Simulation summary

At the r2SCAN meta-GGA level, interstitial H in amorphous In-Ga-Sn-Zn oxide (In:Ga:Sn:Zn = 2:1:1:2) (charge -1, with H bonded to Zn at 1.63 Å, Zn at 1.79 Å, and 2.49 Å from the nearest O) (remark: a learned potential made the glass; this method's wavenumbers just missed their lab check) shows a highest harmonic vibrational frequency of H of 1545 1/cm and a QTAIM charge of H of -0.44 e.
According to r2SCAN + Kubo-Greenwood on PBEsol geometries, randomly placed interstitial C atoms in NiAl (space group Pm3̄m) (11.8 per 100 lattice sites, begun on the site that a learned potential chose, atoms at rest, averaged over directions) (remark: not checked against measurements; the interstitials may not be on their most stable site; another site could change it twofold or more; many interstitials left their starting site; many defects may have changed form on relaxing; a cell changed shape, which a film might not allow) has a residual electrical resistivity of 155 μΩ-cm and a residual resistivity per unit defect concentration of 13 μΩ cm per % of sites.
At the RPBE//r2SCAN+rVV10 level, the reaction Hf* + Cl* + HI(g) → HfI* + HCl(g) at a top Hf atom (originally bonded to 4 O and 3 Cl) on chlorinated monoclinic HfO₂(1̄11) surface at a Cl coverage of 9.2 nm⁻² (1.31 nm² cell) (remark: not checked against measurements; includes the strain of a crowded layer; may include a rearrangement of the surface) shows a reaction energy ΔE for taking up the ligand of -1.62 eV.
At the a mean-field microkinetic model on RPBE//rev-vdW-DF2 (worse than guessing on published processes) level, the CpMo(CO)3H/purge/HCHO/purge recipe for thermal ALD of Mo on Mo(110) (doses: 10 Pa for 2 s then 100 Pa for 10 s, with 5 s purges) (remark: this model missed its lab check; the model has no sink for the precursor's carbon, so any that stays limits growth; saturation is unsure, as dense layers rebuild the surface; no growth of Mo, with solid C favoured; that may be false, as this functional puts deposition too far uphill) shows a net Mo atom uptake per ALD cycle at 100 °C of 0.00 atoms/nm², a net Mo atom uptake per ALD cycle at 200 °C of 0.00 atoms/nm² and a net Mo atom uptake per ALD cycle at 400 °C of 0.00 atoms/nm².